DFT results

The removal of one surface atom as AlCl3(g) on initially bare amorphous Al2O3, after replacing 7.2 O per nm² by 2 Cl each (1.11 nm² cell) was studied in rev-vdW-DF2//r2SCAN+rVV10 (remark: not checked against measurements; a rebuilt layer, which a real surface needn't reach; an upper bound; one patch of a glass that a learned potential made), where its minimum removal energy over the sites sampled, any ligands coming from the surface equals 0.89 eV.
An unsupported 1.81-nm-thick nanosheet with (111) faces, made of ruthenium aluminide [Pm-3m] (21 atomic layers, Al-terminated on both sides, T = 300 K, transport along [10-1], projected onto atomic spheres) was studied in DFT-r2SCAN, where its layer-resolved ballistic conductance fraction (layer 7 from the top, Al plane) equals 0.2 %, its layer-resolved ballistic conductance fraction (layer 8 from the top, Ru plane) equals 8.8 %, its layer-resolved ballistic conductance fraction (layer 9 from the top, Al plane) equals 0.3 %, its layer-resolved ballistic conductance fraction (layer 10 from the top, Ru plane) equals 10.4 % and its layer-resolved ballistic conductance fraction (layer 11 from the top, Al plane) equals 0.4 %.
zincblende Al0.75Sc0.25N with 18.8% Si and 6.25% charge-compensating vacancies on the cation sublattice (0 GPa, Al24Sc12Si9N48 quasirandom supercell, single configuration) was studied in r2SCAN+rVV10 (remark: not checked against measurements), where its lattice parameter a equals 4.432 Å.
Within HSE06 on r2SCAN+rVV10 geometries, a (10-10) 180° domain wall decorated with a nitrogen vacancy in wurtzite AlN (zigzag IDB*, +2% biaxial strain perpendicular to c, q = +1, 93 Å² of wall per defect, moving wall constrained to stay flat) (remark: not checked against measurements; uncorrected for its images' field, which can attract the wall) is found to have an activation energy of the single wall step that crosses the defect, taken in the easier direction of 2.172 eV, a barrier to the wall stepping through the defect in the less favorable direction of 2.381 eV, a ΔE_barrier for the DW to pass the defect, overall, easier direction of 2.677 eV and a largest overall uphill energy for the domain wall to get past the defect, harder of the two directions of 2.688 eV.
Within transition-state theory on HSE06-D3(BJ)//r2SCAN+rVV10, the reaction Mo(CO)6 → Mo(CO)5* + CO on a-SiO2 slab with 4.1 surface OH per nm² (1.45 nm² supercell, gas pressure 10 Pa) (remark: r2SCAN+rVV10 missed its lab check on sticking probabilities; one patch of a glass that a learned potential made; the slab has a lower form) is found to have a log10 of the net rate per site in s⁻¹ at 150 °C, ignoring competing reactions of -4.2, a log10 of the net rate per site in s⁻¹ at 250 °C, ignoring competing reactions of -3.5, a log10 of the net rate per site in s⁻¹ at 350 °C, ignoring competing reactions of -3.0 and a log10 of the net rate per site in s⁻¹ at 450 °C, ignoring competing reactions of -2.6.
Within PBEsol on HSE06 geometries, a pair made of a zinc-site vacancy and magnesium at the zinc position (V_Zn–Mg_Zn) in wurtzite zinc oxide (charge 0, spin 1, about C1 symmetry, nucleus: Zn with 4 O at 1.94 to 2.01 Å, 5.31 Å from the atom with the most spin) (remark: the isotropic part lacks core polarization) is found to have an isotropic hyperfine coupling constant of ⁶⁷Zn of -7.41 MHz and a ⁶⁷Zn anisotropic hyperfine constant b (A∥ = a + 2b) of -0.91 MHz.
cubic zinc-blende Al0.75Sc0.25N with 2.08% of the cations substituted by Ca and 2.08% by Hf (0 GPa, Al34Sc12HfCaN48 quasirandom supercell, single configuration) was studied in r2SCAN+rVV10 (remark: not checked against measurements), where its lattice parameter a equals 4.519 Å.
the gas-phase dissociative ionization e⁻ + Hf(vinyl)Cl3 → Hf(vinyl)Cl2 + Cl⁺ + 2 e⁻ was studied in B2GP-PLYP-D3(BJ)//ωB97X-D3(BJ) (remark: not checked against measurements), where its thermodynamic energy threshold E_thr at 0 K equals 18.20 eV.